{"formula": "I1 Rb2 Sb2 Zn2", "sg": "No. 139", "case": "(103) surface", "xc": "r2SCAN meta-GGA", "remark": "perhaps lowered by a distortion", "surface energy [J/m^2]": 0.31}
{"formula": "Cd3 Li1", "sg": "No. 221", "case": "(110) surface", "xc": "r2SCAN meta-GGA", "surface energy [J/m^2]": 0.63}